Simulation summary

compound	symmetry	case	theory	result
hexagonal TaBiC2	P6_3mc	in the unit cell of BiVC2	r2SCAN+D3(BJ)	m_h* (harmonic average over directions) 0.359 m₀
tetragonal Ni2ErBaO5	P4/mmm	-	PBE+U	a 3.878 Å; unit-cell parameter c 7.601 Å